Simulation summary

Task: estimate the PBEsol result for interstitial B at the coincidence interface of tetragonal MoSi2(110) with β-Si3N4(0001) (1 solute per 0.53 nm², 3:1 surface unit cell match, twist angle 29.9°, Si3N4 strain 3.1% and 2.8%) (remark: not checked against measurements; an idealized interface, with no sites tried inside the Si3N4).
Answer: segregation energy at the most stable site, relative to an interstitial site in bulk MoSi2 (negative = favourable) -2.83 eV